{"formula": "bare TiN(100)", "case": "I atom (bonded to Ti of the surface; one of 4 alike) of intact adsorbed SiI4, coverage 0.86 per nm²", "xc": "r2SCAN+rVV10", "remark": "partly dissociated, with a bond stretched by over 18%; at best metastable, as a reacted form is lower", "I–Ti(surf) bond length [angstrom]": 2.85, "Δz above the uppermost heavy atom of the adsorbate-free surface [angstrom]": 2.8}